- wurtzite GaN (P63mc), Mn–vacancy defect pair (Mn_Ga–V_N), charge +1, spin 2, about Cs symmetry, nucleus: Ga with 4 N at 1.94 to 1.98 Å, 3.19 Å from the atom with the most spin, mean of 2 alike: HSE06 ⁶⁹Ga quadrupole coupling constant 9.51 MHz, asymmetry of the EFG tensor 0.63, Voronoi atomic spin population ρ 0.009 electrons, integrated s spin density inside the atomic PAW sphere 0.004 electrons, site-projected net spin of p character (PAW sphere) 0.007 electrons
- beta-Ga2O3 (C2/m), In–vacancy defect pair (In_Ga–V_Ga), charge -2, spin 1/2, on the Ga site with 4 O at a mean 1.84 Å and the Ga site with 6 O at a mean 2.00 Å, about Cs symmetry, nucleus: Ga with 6 O at 1.93 to 2.06 Å, part of the defect, 3.59 Å from the atom with the most spin: r2SCAN on HSE06 geometries ⁶⁹Ga quadrupole coupling constant 9.69 MHz, Voronoi atomic spin population ρ 0.000 electrons